CoPdAs6 [C2/m, monoclinic]
functional: DFT (PBEsol)
remark: doubtful
density of states within about 0.4 eV of the Fermi energy: 0.384 states/eV per atom